Calculated properties

[CCSD(T)//ωB97X-D3(BJ)] gas-phase ion-pair formation e⁻ + RhMe → Rh⁺ + CH3⁻ + e⁻ (remark: not checked against measurements; a ground state's spin is unsure; an atom's spin-orbit lowering may be too small): Eth (thermochemical, 0 K) = 9.75 eV
[HSE06 ΔSCF on r2SCAN+rVV10 geometries] α-cristobalite SiO2(101) with 4.9 single silanols per nm², O atom (in a molecule with no bond to the surface; bonded to H and C; donating an H bond to O) of intact adsorbed HCOOH, coverage 0.61 per nm² (remark: its lab check passed, but had no case like this): binding energy Eb of the oxygen 1s level with respect to the vacuum level of the surface without adsorbates (calibrated to one measured line) = 539.94 eV, EB(O 1s) − EB(substrate O 1s) = 1.99 eV
[RPBE-D3//r2SCAN+rVV10] SiMe3Cl adsorbed on fluorinated wurtzite ZnO(10-10), with 11.9 F per nm², coverage 0.75 per nm², reacted: split into SiC3H9 (on F) and Cl (on Zn), 1 Si-Cl bond opened (remark: not checked against measurements; the surface is metastable, as it has a lower form; other products may be lower): ΔE_ads, reactive, from the gas phase (exothermic < 0) = -1.18 eV
[r2SCAN] MoSi2 (C11b), (413) twin boundary: radius of the largest empty sphere, measured to the nearest atom center = 2.11 Å